Calculated properties

- α-quartz SiO2 (P3221), N on O's site next to interstitial F, charge -1, spin 1/2, about C1 symmetry, nucleus: Si with 3 O at 1.66 to 1.72 Å, 1 F at 1.72 Å and 1 N at 1.73 Å, 1.73 Å from the atom with the most spin: DD-PBE0 on HSE06 geometries atomic spin population (Voronoi partitioning) -0.009 electrons
- monoclinic ZrO2 (P21/c), vacancy of O next to interstitial H, charge -2, spin 1/2, on the O site with 4 Zr at a mean 2.21 Å, about C1 symmetry, nucleus: Zr with 6 O at 2.08 to 2.27 Å, 3.44 Å from the atom with the most spin: HSE06 atomic spin population (Voronoi partitioning) 0.130 electrons, Ns↑ − Ns↓ in the atom's PAW sphere 0.013 electrons, atomic p spin population ρp (PAW sphere) 0.003 electrons, integrated d spin density inside the atomic PAW sphere 0.071 electrons
- HfSiO4 (I41/amd), P on Si's site, charge 0, spin 1/2, about C2 symmetry, nucleus: Hf with 8 O at 2.11 to 2.27 Å, 3.5 Å from the atom with the most spin, mean of 2 alike: DD-PBE0 on HSE06 geometries (remark: this charge is never the stable one) atomic spin population (Voronoi partitioning) 0.006 electrons
- Si, substitutional silver impurity, charge 0, spin 1/2, about Cs symmetry, nucleus: Ag with 4 Si at 2.45 to 2.48 Å, part of the defect, 2.47 Å from the atom with the most spin: PBEsol on HSE06 geometries (remark: not the lowest state that a search found; not HSE06's ground state; may be spin-contaminated; sensitive to the k-mesh) atomic spin population (Voronoi partitioning) 0.135 electrons